LiBaHfO2N in Cmcm, temperature: 300 by Boltzmann equation in PET-MAD, on a structure that the potential relaxed and DFT didn't => average κ_L at 300 K (MLIP, BTE) 7.62 W m⁻¹ K⁻¹, average isotopically pure lattice thermal conductivity at 300 K (BTE, machine-learning potential) 7.72 W m⁻¹ K⁻¹, MLIP-predicted mean relative line width of the phonon modes at 300 K from the Peierls-Boltzmann equation 2.8 %, κ_C/(κ_P + κ_C) at 300 K (phonon BTE, ML potential) 5 %, Γ_4ph/Γ_total of heat-carrying modes (300 K, BTE, ML potential) 6 %, cutoff MFP giving half of the total lattice thermal conductivity at 300 K by the BTE with a machine-learned force field 32.3 nm
cubic BaI2 in Fm-3m, #225, temperature: 300 by Boltzmann equation in PET-MAD, on a structure that the potential relaxed and DFT didn't => average κ_L at 300 K (MLIP, BTE) 0.86 W m⁻¹ K⁻¹, lattice thermal conductivity (LTC) along the highest-LTC direction, MLFF-based BTE, 300 K 0.86 W m⁻¹ K⁻¹, smallest eigenvalue of κ_lat (ML potential, phonon BTE, T = 300 K) 0.86 W m⁻¹ K⁻¹, anisotropy factor κ_lat(max)/κ_lat(min) at T = 300 K from the BTE with MLIP force constants 1.00, average isotopically pure lattice thermal conductivity at 300 K (BTE, machine-learning potential) 0.86 W m⁻¹ K⁻¹, MLIP-predicted mean relative line width of the phonon modes at 300 K from the Peierls-Boltzmann equation 7.7 %
Na2AuP in Cmcm, temperature: 300 by Boltzmann equation in PET-MAD (on a structure that the potential relaxed and DFT didn't) => average κ_L at 300 K (MLIP, BTE) 1.20 W m⁻¹ K⁻¹, lattice thermal conductivity (LTC) along the highest-LTC direction, MLFF-based BTE, 300 K 1.30 W m⁻¹ K⁻¹, smallest eigenvalue of κ_lat (ML potential, phonon BTE, T = 300 K) 1.20 W m⁻¹ K⁻¹, anisotropy factor κ_lat(max)/κ_lat(min) at T = 300 K from the BTE with MLIP force constants 1.08, average isotopically pure lattice thermal conductivity at 300 K (BTE, machine-learning potential) 1.20 W m⁻¹ K⁻¹, MLIP-predicted mean relative line width of the phonon modes at 300 K from the Peierls-Boltzmann equation 5.5 %
rhombohedral NaRhO2 in R-3m, #166, temperature: 300, grain: 20 by Boltzmann equation in PET-MAD, on a structure that the potential relaxed and DFT didn't => average κ_L at 300 K (MLIP, BTE) 38.23 W m⁻¹ K⁻¹, lattice thermal conductivity (LTC) along the highest-LTC direction, MLFF-based BTE, 300 K 52.01 W m⁻¹ K⁻¹, smallest eigenvalue of κ_lat (ML potential, phonon BTE, T = 300 K) 10.66 W m⁻¹ K⁻¹, anisotropy factor κ_lat(max)/κ_lat(min) at T = 300 K from the BTE with MLIP force constants 4.88, average isotopically pure lattice thermal conductivity at 300 K (BTE, machine-learning potential) 38.25 W m⁻¹ K⁻¹, MLIP-predicted mean relative line width of the phonon modes at 300 K from the Peierls-Boltzmann equation 1.2 %